{"compound": "ilmenite SnTiO3", "method": "DFT-r2SCAN", "density [g/cm³]": 4.43, "cohesive energy [eV/atom]": 5.84}
{"compound": "orthorhombic Ga3PdMg2", "space_group": "Cmcm, orthorhombic", "method": "DFT-r2SCAN", "density [g/cm³]": 5.96, "energy above competing phases [meV/atom]": 21, "cohesive energy [eV/atom]": 3.04, "states at Fermi level [per eV per atom]": 0.30}